{"compound": "a bilayer of H-MoSTe (S-Mo-Te from the bottom) on MoSe2 sliding from AbA BcB to AbA CaC stacking", "system": "sites lettered from the bottom, anions in capitals, strained to a common lattice", "method": "optB86b-vdW", "remark": "not checked against measurements", "unit-cell parameter [Å]": 3.314, "change in the electrostatic potential offset (upper vacuum plateau minus lower) [mV]": 146.3, "switchable 2D sheet polarization (half the size of the change in dipole per area normal to the plane) [pC/m]": 0.648}
{"compound": "bare RuAl(110)", "system": "C atom (in C8H12Pt; bonded to H and 2 C, and to Ru of the surface; C-C 1.46 to 1.47 Å, C-surface Ru 2.33 Å) of reacted Pt(MeCp)Me3 (split into C8H12Pt (on Al and Ru), CH3 (on Al and Ru) and H (on Ru)), coverage 1.00 per nm²", "method": "r²SCAN ΔSCF on r²SCAN+rVV10 geometries", "remark": "its lab check passed, but had no case like this; other products may be lower", "C 1s BE (vs. E_F, one-point calibration to experiment) [eV]": 283.66}
{"compound": "amorphous In-Ga oxide (In:Ga = 1:2)", "system": "O atom (neighbours Ga at 1.86 Å (which has 5 O), Ga at 1.89 Å (3 O), Ga at 1.99 Å (5 O); 3.02 Å from the defect) at an O vacancy (charge +1; the missing O was bonded to 3 Ga; nearest metals Ga at 1.9 Å, Ga at 2.0 Å, Ga at 2.5 Å, In at 3.2 Å and Ga at 3.3 Å)", "method": "r2SCAN meta-GGA", "remark": "a learned potential made the glass; it may ionize in a larger cell; this form is never the stable one in HSE06", "spin-up minus spin-down s-electron count in the atomic PAW sphere [electrons]": 0.007, "p-orbital spin population in the atom's PAW sphere [electrons]": 0.051}
{"compound": "α-cristobalite SiO2(101) with surface densities of 2.4 × 10^14 cm⁻² OSiMe3 and 2.4 × 10^14 cm⁻² OH", "system": "etch step (*O)Si(CH3)3 + HBr(g) → (*O)SiBr(CH3)2 + CH4(g) (HBr replacing CH3), 1.63 nm² cell", "method": "r²SCAN+rVV10", "q_Bader(Si, reacting atom) at the TS [e]": 2.96, "q_Bader(C, reacting atom) at the TS [e]": -0.43, "q_Bader(Br, reacting atom) at the TS [e]": -0.69, "q_Bader(H, reacting atom) at the TS [e]": 0.10}
{"compound": "gas-phase fragmentation of the rearranged CrO2H2⁺ cation to O⁺ and neutral Cr(O)H2", "method": "ωB97M-V//ωB97X-D3(BJ)", "remark": "not checked against measurements; unsure, as CCSD(T) disagrees; the double hybrid and the other functionals disagree", "reaction energy for dissociation at 0 K [eV]": 10.46}
{"compound": "NH3 adsorbed on Mo(110) precovered with 1.1 PhEt per nm²", "system": "1.75 nm² cell, PhEt: ethylbenzene", "method": "rev-vdW-DF2", "remark": "this method missed its lab check on clean surfaces", "adsorption energy (negative values indicate binding) [eV]": -1.02}
{"compound": "gas-phase dissociative electron attachment e⁻ + SnCl3(NEt2) → SnCl2(NEt2) + Cl⁻", "method": "ωB97M-V//ωB97X-D3(BJ)", "remark": "not checked against measurements", "E_th (thermochemical, 0 K) [eV]": -0.25}
{"compound": "gas-phase dissociative electron attachment e⁻ + RuCpEt(CO)2 → RuEt(CO)2⁻ + Cp", "method": "ωB97M-V//ωB97X-D3(BJ)", "remark": "not checked against measurements", "E_th (thermochemical, 0 K) [eV]": 2.24}
{"compound": "gaseous MoCl3(NEt2)⁻", "system": "quartet, anion of: trichloro(diethylamido)molybdenum", "method": "B2GP-PLYP-D3(BJ)//ωB97X-D3(BJ)", "relative electronic energy of the doublet state (quartet = 0) [eV]": 0.51}
{"compound": "clean surface of InGaZnO4 in the amorphous phase", "system": "C atom (in C2H5Zn; bonded to 3 H and C) of reacted ZnEt2 (split into C2H5Zn (on O) and C2H5 (on In)), coverage 0.86 per nm²", "method": "PBEsol ΔSCF on r²SCAN+rVV10 geometries", "remark": "not checked against measurements; one small patch, and a learned potential made the glass; other products may be lower", "core-level C 1s binding-energy shift (relative to C bonded to 3 H and C in gaseous ZnEt2) [eV]": -0.80}
{"compound": "aqueous [HfCl(OH)2(H2O)4]⁺", "system": "pentagonal bipyramidal, singlet", "method": "ωB97M-V/SMD//B3LYP-D4 with no outer waters", "bond order between hafnium and chlorine from Wiberg analysis": 0.66, "minimum Hf–OH Wiberg bond order": 0.86, "max. WBI(Hf–OH)": 0.87, "smallest Wiberg bond order among the Hf–OH2 bonds": 0.30, "WBI_max(Hf–OH₂)": 0.38}
{"compound": "alpha-calcium difluoride", "system": "substitutional Y impurity at the Ca site, charge +1, atom: F with 1 Y at 2.28 Å and 3 Ca at 2.41 to 2.42 Å, 2.3 Å from the defect", "method": "r²SCAN ΔSCF", "remark": "such values missed their lab check, which had only other elements", "F 1s XPS chemical shift relative to the defect-free host [eV]": 0.98, "initial-state contribution to the F 1s core-level shift relative to the perfect crystal [eV]": 1.05, "final-state contribution to the F 1s core-level shift relative to the perfect crystal [eV]": -0.07}